With hybrid DFT (HSE06), we obtain for a pair made of a substitutional silicon impurity at the aluminum site and a substitutional titanium impurity at the aluminum site in wurtzite AlN (charge -1, spin 3/2, about C1 symmetry, nucleus: Al with 4 N at 1.82 to 1.91 Å, 3.32 Å from the atom with the most spin) (remark: the isotropic part lacks core polarization) a ²⁷Al isotropic hyperfine coupling constant of 9.17 MHz and a ²⁷Al dipolar hyperfine coupling b (A$_∥$ = a$_{iso}$ + 2b) of 0.43 MHz.